When AlIn₃P₃As (Amm2) (3 GPa) is calculated with PBE, the longest distance from Al to its first shell of neighbours is 2.676 Å and the change in volume is -3.692 %.

When CuCo₂AlO₄ (copper cobalt aluminum oxide) (C2/m) ((001)-plane biaxial strain: -1.5%) is calculated with PBEsol, the longest distance from Al to its first shell of neighbours is 1.842 Å and the strain normal to the (001) plane is 1.571 %.

When intermetallic Nb₃Mo₃Al₂ (Pmm2) (+1.6% [100] uniaxial strain) is calculated with r2SCAN, the longest distance from Al to its first shell of neighbours is 2.870 Å and the mean transverse strain is -0.375 %.

We ran PBEsol on alumotantite (aluminum tantalate) and found that its longest distance from Al to its first shell of neighbours is 1.919 Å.

When CoAl (cobalt aluminide) (Pmm2) (-2.25% [001] uniaxial strain) is calculated with PBE, the longest distance from Al to its first shell of neighbours is 3.197 Å.

When Ga₃AlO₆ (gallium aluminum oxide) (Cm) (8 GPa) is calculated with PBE, the longest distance from Al to its first shell of neighbours is 1.797 Å and the change in volume is -4.473 %.